Calculated properties

HSE06 predicts that an ordinary bond between two As atoms in the near-interface region of Al2O3 on (001)-oriented, As-terminated In0.5Ga0.5As (1.2 Å into the In0.5Ga0.5As from interface 2, the lower As-terminated (001) face of In0.5Ga0.5As against Al2O3, at a site bonded to 1 Al + 1 As + 1 Ga + 1 In) (remark: one site in one model; one charge is only metastable; a lower state of another sort isn't counted; includes a wider rearrangement of the stack; this method missed its lab check) has a Fermi level position above the In0.5Ga0.5As VBM where the stable charge state changes between +1 and 0 of -0.22 eV, an E_CBM(In0.5Ga0.5As) − ε(+1/0) of 0.74 eV, a +1/0 CTL referenced to the VBM of amorphous Al2O3 of 3.36 eV and an E_CBM(a-Al2O3) − ε(+1/0) of 2.08 eV.